First-principles data

- amorphous In-Ga-Zn oxide (In:Ga:Zn = 2:3:1), O atom (neighbours Ga at 1.81 Å (which has 4 O), Ga at 1.92 Å (5 O), In at 2.12 Å (6 O)), defect-free, quenched sample 1, 1 eV broadening, energy scale calibrated to ZnO's measured peak: r2SCAN with half a core hole (remark: not checked against measurements; a learned potential made the glass) O K-edge XAS peak cross-section (1st of 2 peaks) 1.18 Mb, oxygen K-edge photoabsorption cross section at peak 2 of 2 0.45 Mb